[r²SCAN+rVV10] Fe (110) (Im-3m) covered by Mo5Si3 (110) (I4/mcm): work of separation = 4.54 J/m², shortest distance across = 2.27 Å, contact potential = -0.56 eV
[r²SCAN] crystalline W3YN4/a-ZrO2, with 4.5 O/nm² at the interface (remark: a learned potential made the glass): work function of the parted electrode = 4.492 eV
[r²SCAN with HSE06 band edges] Sn4As3 on GaN(000-1) (remark: this method failed its lab check): electron barrier = 1.19 eV, hole barrier = 1.97 eV
[r²SCAN+rVV10 with HSE06 band edges] R-3m NaHoS2(10-14) on P-4m2 AlInP2(001) [zincblende (100)] (remark: 4f levels left out): valence offset (film less substrate) = -1.39 eV, conduction offset (film less substrate) = -0.47 eV
[dielectric-dependent PBE0] film of a-Al0.9Hf0.1O1.55 on GaAs (remark: a learned potential made the glass; this method failed its lab check): calculated insulator gap = 7.107 eV
[r²SCAN] crystalline Mg/a-HfO2 (remark: a learned potential made the glass): work function of the parted electrode = 3.687 eV, unrelaxed work of separation = 1.635 J/m²
[HSE] InSb (100) (F-43m) on a CdTe (100) (F-43m) substrate, coincidence cell 2 (remark: this method missed its lab check): conduction offset (film less substrate) = -0.73 eV
[r²SCAN+rVV10] P6/mmm NbAu2(10-11) on P21/m HfS3(001) (remark: this method failed a lab check: work of separation): work of separation = 1.11 J/m²
[r²SCAN+rVV10] Sb2AsS2 (20-1) (C2/m) covered by PbZrO3 (001) (Pbam): work of separation = 0.58 J/m², shortest distance across = 2.07 Å, interface dipole = -0.66 eV
[r²SCAN+rVV10] RuAl(110) on Zr-ended SrZrO3(010) (orthorhombic perovskite structure): spacing = 1.62 Å
[r²SCAN+rVV10] Ga2O3 (100) (C2/m) covered by Cu2ZnGeTe4 (001) (I-4): work of separation = 0.49 J/m², shortest distance across = 1.97 Å, interface dipole = 0.48 eV
[r²SCAN+rVV10] bixbyite-type Sc2O3 (110)/Ti (0001) interface: spacing = 1.36 Å